Calculated properties

Crystal	System	Functional	Remark	Surface work function in the presence of the adsorbate [eV]
clean Ru(0001) surface	adsorbed product of the step SiH2* → SiH* + H* (earlier: SiH4 dissociates at its bond to H, then the fragment gives H to the face), adsorption density 0.99 nm⁻²	r2SCAN on r2SCAN+rVV10 geometries	one H had left the Si atom beforehand, which the equation doesn't show; the product may have lower forms	4.96
(110) surface of molybdenum with a 2×1 superstructure of oxygen in threefold hollows at half-monolayer coverage	intact adsorbed BuOH, adsorption density 0.89 nm⁻²	r2SCAN on r2SCAN+rVV10 geometries	-	4.15
clean Ir(111) surface	adsorbed product of the step H2 → H* + H* (H2 dissociates at a bond to H), adsorption density 0.98 nm⁻²	r2SCAN on r2SCAN+rVV10 geometries	the product may have lower forms	5.57
bare TiN (100) substrate	adsorbed atomic N, adsorption density 0.86 nm⁻²	r2SCAN on r2SCAN+rVV10 geometries	a bond of the surface opens	3.03